- [Ru(C2O4)2(OH)(H2O)]2− in water, octahedral, doublet, ligand bound by 4 carboxyl O; ligand, in any protonation state: oxalate: B3LYP-D4/C-PCM with no outer waters highest normal-mode frequency (harmonic) 3796 1/cm
- M-phase (P21/c) Hf0.5Zr0.5O2 (-111) film with 6 layers of metal ions and vacuum on both sides, Hf and Zr in alternate planes, with 2 H2O taken up on each face, doped with 1 Ge for Hf per 44 Å² cell, dopants in the outermost cation layer at the face with the higher vacuum level before doping: PBEsol on r²SCAN+rVV10 geometries (remark: not checked against measurements; includes a lasting rearrangement of the host) Ge solution energy with rutile GeO2 as reactant and monoclinic HfO2 as product 0.463 eV per Ge
- ruthenium at the Σ7 (321)[-111] symmetric tilt grain boundary in fcc copper, A = 0.96 nm² per solute: r2SCAN (remark: only its sign was checked against measurements) Rice-Wang strengthening energy per solute atom (positive = strengthening, negative = embrittling), solute left at its as-cleaved site 0.51 eV, Δ(2γ_int), solute left at its as-cleaved site 0.09 J/m²
- cubic Y2O3 in Ia-3, V_O-Si_Y pair, charge +2, spin 1/2, on the Y site with 6 O at a mean 2.28 Å, about C1 symmetry, nucleus: Y with 5 O at 2.19 to 2.41 Å, 4.08 Å from the atom with the most spin: HSE06 site spin magnetisation (Voronoi-cell integration) 0.227 electrons, s-projected spin magnetization within the atom's PAW sphere 0.016 electrons, p-orbital spin population in the atom's PAW sphere 0.039 electrons, d-orbital spin population in the atom's PAW sphere 0.068 electrons, Nf↑ − Nf↓ in the atom's PAW sphere 0.002 electrons
- Zn_i in amorphous La2Si2O7, +1 charge state, Fermi level at the middle of the gap, averaged over supercells using the most stable site in each: r2SCAN (remark: not checked against measurements; a learned potential made the glass; charge or spin leaves the guest in some cells) formation energy in the Zn-rich limit (bulk Zn reference) 0.84 eV, solution energy (atomic Zn reference) -0.63 eV
- the reaction Si3H8* + F* → SiH3SiH2SiH2* + HF* on Si-terminated C54-TiSi2(111) precovered with 13.2 F per nm², 1.36 nm² cell: RPBE//rev-vdW-DF2 (remark: the layer has a lower arrangement that the search missed; the barrier may be too high, as the path starts above the reactants' lowest state; the surface itself rearranges; the layer rearranges into a lower form than its reference; the search may have missed a lower arrangement of the layer; may include a further rebuilding of the surface; the layer is metastable; it binds differently on the clean surface) ETS(covered) − ETS(clean), both relative to the gas phase 0.56 eV
- unpassivated InAs(110) surface, etch step CF3I(g) → CF3 (on 1 In) + I (on 1 As) (CF3I breaking its C-I bond), 1.57 nm^2 surface supercell: ωB97M-V//r²SCAN+rVV10 (remark: not checked against measurements) pre-reaction adsorption energy, negative for a bound state -0.55 eV, reaction energy from the separated reactants to the product -0.70 eV
- P21/c monoclinic phase of HfO2 with La dopants on 3.12% of cation sites and V co-dopants on 3.12%, unstressed, disorder represented by a single Hf30LaVO64 quasirandom cell: HSE06 on r²SCAN+rVV10 geometries (remark: not checked against measurements) relative energy (polar Pca2_1 phase = 0) -48.1 meV per formula unit
- Se substituted for the threefold N of a dangling bond backed by two Si and one Ga, near the interface of Si3N4 with the polar faces of Al0.25Ga0.75N, interface 1, a-Si3N4 on the metal face of Al0.25Ga0.75N(0001), 1.3 Å into the Si3N4: HSE06 (remark: one site in one model; a metastable level; the defect moves or rebonds away from this site; this method missed its lab check) defect transition level (+2/+1) above EV of Al0.25Ga0.75N 1.37 eV
- GaN/Si3N4 heterostructure formed on the polar surfaces of GaN, N vacancy (charge +3; 3.7 Å into the amorphous Si3N4 from the interface at the Ga face (0001) of GaN; nearest its centre are N at 1.5 Å, H at 1.6 Å and Si at 2.1 Å) in a stack: PBEsol on HSE06 geometries (remark: atoms' shifts narrowly missed their lab check; one small model of the interface; includes a wider rearrangement of the stack; a bond of the stack has broken; a lower structure may be missing) initial-state N 1s core-level shift (CLS) in binding energy due to the defect for a single atom at 2.8 Å from its centre (2nd highest in value of 3 inequivalent sites there) 0.58 eV, initial-state ΔBE(N 1s) due to the defect (single atom, highest ΔBE of 3 site types 2.8 Å from defect center) 1.26 eV, initial-state contribution to the defect-induced N 1s binding-energy shift of an atom 2.9 Å from the defect's center 0.96 eV, initial-state contribution to the defect-induced Si 2p binding-energy shift of an atom 3.0 Å from the defect's center 1.06 eV, initial-state contribution to the defect-induced N 1s binding-energy shift of an atom 3.1 Å from the defect's center 0.93 eV, initial-state contribution to the defect-induced N 1s binding-energy shift of an atom 3.2 Å from the defect's center 2.51 eV
- tetragonal (P42/nmc) HfO2 with Y on 12.5% of the cation sites and compensating vacancies on 3.12% of the O sites, with the dopants filling adjacent cation planes in turn, normal to the polar phase's b axis, stress-free, Hf28Y4O62 cell: PBEsol (remark: the same calculation in r2SCAN+rVV10 missed its lab check; the tetragonal cell is distorted, and is tetragonal only on average) mean strain-clamped static permittivity, electronic plus ionic 27.2, lowest eigenvalue of the clamped static dielectric tensor 23.6, ε2^S (static, ε1^S ≤ ε2^S ≤ ε3^S, principal values) 27.1, greatest principal value of the static relative permittivity tensor at zero strain change 31.1
- a single Ir adatom on Zr(0001): PBEsol (remark: the adatom is metastable, as it's lower once it enters or rearranges the surface) adatom–surface-atom exchange energy -0.312 eV
- amorphous Ga-Zn oxide (Ga:Zn = 1:2), O atom (of a hydroxyl; neighbours Ga at 1.90 Å (which has 4 O), Ga at 2.24 Å (5 O), Zn at 2.28 Å (4 O); H at 0.979 Å; 0.98 Å from the defect) at interstitial H (charge +1; as a hydroxyl; nearest metals Ga at 2.4 Å, Zn at 2.5 Å, Zn at 2.5 Å, Zn at 2.7 Å and Zn at 2.7 Å), 1 eV broadening, energy scale calibrated to ZnO's measured peak: LAK with a full core hole on r²SCAN geometries (remark: such values missed their lab check; a learned potential made the glass; includes a lasting rearrangement of the glass) onset energy of the oxygen K-edge NEXAFS spectrum at the 0.25 Mb level 533.85 eV, O K-edge absorption centroid position in the 528–548 eV window 539.50 eV, position of the only O K-edge absorption peak 538.5 eV
- gaseous Bi(NMe2), name: (dimethylamido)bismuth: binary-encounter-Bethe (BEB) theory on G0W0 levels//ωB97X-D3(BJ) (remark: not checked against measurements; a ground state's spin is unsure) σ_ion (total, electron impact, 50 eV) 13.9 Å², σ_ion (total, electron impact, 70 eV) 14.1 Å², σ_ion (total, electron impact, 100 eV) 13.3 Å², σ_ion (total, electron impact, 200 eV) 10.1 Å², σ_ion (total, electron impact, 500 eV) 5.70 Å², σ_ion (total, electron impact, 1000 eV) 3.41 Å²
- surface reaction CF(ad) → C(ad) + F(ad) on Ru(0001) with coadsorbed iodine at 5.9 atoms/nm², cell cross-section 1.02 nm^2: rev-vdW-DF2 TS C···F distance (bond cleavage) 1.88 Å, rigid-slab imaginary frequency at the first-order saddle point, given as a positive number 212 1/cm, net QTAIM charge on the adsorbate in the transition state -0.92 e, E_ZPE(TS) − E_ZPE(IS) -0.05 eV
- Si vacancy with added H near the interface of amorphous SiO2 on amorphous InGaZnO4, 1.8 Å into the a-SiO2 from interface 1: HSE06 (remark: one site in one model; a broken-symmetry spin state) net spin moment of the cell at charge +2 1 μB, minimum bond length at the H atom (H–O bond), charge state +2 0.997 Å, net atomic charge on the H atom from IAO population analysis, charge state +2 0.41 e, largest atomic Hirshfeld spin population, on O, charge state +2 0.94 μB